Simulation summary

formula & symmetry & case & theory & remark & result \\
\hline
C14H4I6N4 & P-1, #2 & - & HSE06+D3(BJ) & doubtful: it includes the strain energy of another functional's geometry & E_f 0.13 eV/atom \\
Zr2S2TeSe & Pmc21 & - & vdW-DF-C09 & doubtful: it includes the strain energy of another functional's geometry & E_f -1.48 eV/atom \\
Ga3N2As & I-4m2, #119 & - & r2SCAN & - & calculated electronic band gap 0.00 eV \\
SrMoS3 & Pm-3m, #221 & under 4.5 GPa pressure & r2SCAN & - & average volume per atom 20.6 Å³ per atom \\